First-principles data

When PtNa2Se3 in C2/m is calculated with DFT (r2SCAN), the electrons per atom (filled shells, Pt 5d) is 8.4, the band centre from the valence band top (filled shells, Pt 5d) is -3.53 eV, the electrons per atom (filled shells, Se 4p) is 4.7 and the band centre from the valence band top (filled shells, Se 4p) is -2.34 eV.
When BiGa2OF7 in Imm2 is calculated with DFT (r2SCAN), the electrons per atom (filled shells, Ga 4p) is 0.6, the band centre from the valence band top (filled shells, Ga 4p) is -4.07 eV, the electrons per atom (filled shells, O 2p) is 5.0, the band centre from the valence band top (filled shells, O 2p) is -1.68 eV, the electrons per atom (filled shells, F 2p) is 5.6 and the band centre from the valence band top (filled shells, F 2p) is -2.93 eV.
When Pd4LaBa in F-43m is calculated with DFT (r2SCAN), the electrons per atom (filled shells, Pd 4d) is 9.4 and the band centre from the Fermi level (filled shells, Pd 4d) is -3.02 eV.
When Ga5In2Mg4 in P2/m is calculated with DFT (r2SCAN), the electrons per atom (filled shells, In 5s) is 1.3, the band centre from the Fermi level (filled shells, In 5s) is -5.16 eV, the electrons per atom (filled shells, In 5p) is 2.2, the band centre from the Fermi level (filled shells, In 5p) is -3.19 eV, the electrons per atom (filled shells, Ga 4s) is 1.4 and the band centre from the Fermi level (filled shells, Ga 4s) is -5.97 eV.
We ran r2SCAN+rVV10 on C10H10Cl4N4Zn in C2/c and found that its electrons per atom (filled shells, Zn 3d) is 10, its band centre from the valence band top (filled shells, Zn 3d) is -5.05 eV, its electrons per atom (filled shells, C 2p) is 2.7, its band centre from the valence band top (filled shells, C 2p) is -5.02 eV, its electrons per atom (filled shells, N 2p) is 3.9 and its band centre from the valence band top (filled shells, N 2p) is -5.08 eV.
When AlMgF5 in C2/c is calculated with DFT (r2SCAN), the electrons per atom (filled shells, Al 3p) is 0.5, the band centre from the valence band top (filled shells, Al 3p) is -3.58 eV, the electrons per atom (filled shells, F 2p) is 5.7 and the band centre from the valence band top (filled shells, F 2p) is -2.11 eV.
When PdRhHfMg in F-43m is calculated with DFT (r2SCAN), the electrons per atom (filled shells, Hf 5d) is 3.0, the band centre from the Fermi level (filled shells, Hf 5d) is -3.02 eV, the electrons per atom (filled shells, Rh 4d) is 8.5, the band centre from the Fermi level (filled shells, Rh 4d) is -2.84 eV, the electrons per atom (filled shells, Pd 4d) is 9.3 and the band centre from the Fermi level (filled shells, Pd 4d) is -4.00 eV.
We ran DFT (r2SCAN) on Ru4Rh5 in I4/mmm and found that its electrons per atom (filled shells, Ru 4d) is 7.1, its band centre from the Fermi level (filled shells, Ru 4d) is -3.22 eV, its electrons per atom (filled shells, Rh 4d) is 8.1 and its band centre from the Fermi level (filled shells, Rh 4d) is -3.11 eV.
When CaFeVP4O14 in P1 is calculated with r2SCAN+U, the electrons per atom (filled shells, O 2p) is 5.1 and the band centre from the valence band top (filled shells, O 2p) is -4.43 eV.
When Sc2Pt2Ga in C2/c is calculated with DFT (r2SCAN), the electrons per atom (filled shells, Sc 3d) is 1.7, the band centre from the Fermi level (filled shells, Sc 3d) is -2.49 eV, the electrons per atom (filled shells, Pt 5d) is 9.0, the band centre from the Fermi level (filled shells, Pt 5d) is -3.95 eV, the electrons per atom (filled shells, Ga 4s) is 1.3 and the band centre from the Fermi level (filled shells, Ga 4s) is -6.98 eV.
We ran DFT (r2SCAN) on Sr3Cu2Sn7 in Cmmm and found that its electrons per atom (filled shells, Cu 3d) is 9.7, its band centre from the Fermi level (filled shells, Cu 3d) is -3.45 eV, its electrons per atom (filled shells, Sn 5s) is 1.6, its band centre from the Fermi level (filled shells, Sn 5s) is -7.15 eV, its electrons per atom (filled shells, Sn 5p) is 3.0 and its band centre from the Fermi level (filled shells, Sn 5p) is -2.55 eV.
When GaPb2LiCl6 in R3 is calculated with r2SCAN+rVV10, the electrons per atom (filled shells, Cl 3p) is 5.5 and the band centre from the valence band top (filled shells, Cl 3p) is -2.64 eV.
We ran r2SCAN+rVV10 on Sr5P3 in C2/m and found that its electrons per atom (filled shells, P 3p) is 4.9 and its band centre from the Fermi level (filled shells, P 3p) is -2.65 eV.
We ran DFT (r2SCAN) on PtRh2Sc in P4/mmm and found that its electrons per atom (filled shells, Sc 3d) is 1.8, its band centre from the Fermi level (filled shells, Sc 3d) is -2.71 eV, its electrons per atom (filled shells, Rh 4d) is 8.3, its band centre from the Fermi level (filled shells, Rh 4d) is -2.46 eV, its electrons per atom (filled shells, Pt 5d) is 8.9 and its band centre from the Fermi level (filled shells, Pt 5d) is -3.66 eV.
When Re2CuKO8 in P-3 is calculated with DFT (r2SCAN), the electrons per atom (filled shells, K 3p) is 6.0, the band centre from the valence band top (filled shells, K 3p) is -13.89 eV, the electrons per atom (filled shells, Cu 3d) is 9.6, the band centre from the valence band top (filled shells, Cu 3d) is -0.62 eV, the electrons per atom (filled shells, Re 5d) is 3.9 and the band centre from the valence band top (filled shells, Re 5d) is -7.05 eV.
When Na2H2P2O7·6H2O in C2/c is calculated with r2SCAN+rVV10, the electrons per atom (filled shells, H 1s) is 0.4, the band centre from the valence band top (filled shells, H 1s) is -6.13 eV, the electrons per atom (filled shells, P 3p) is 1.1, the band centre from the valence band top (filled shells, P 3p) is -5.00 eV, the electrons per atom (filled shells, O 2p) is 5.0 and the band centre from the valence band top (filled shells, O 2p) is -2.71 eV.